DFT results

crystal & space group & theory & long-time d-shell moment in the paramagnet (maximum over sites) [μ_B] & largest unscreened (instantaneous) d-shell local moment [μ_B] & mass enhancement factor \\
\hline
Cu2Co2TiSnSe8 & C2/m & PBEsol+DMFT & 0.186 & 1.456 & 1.246 \\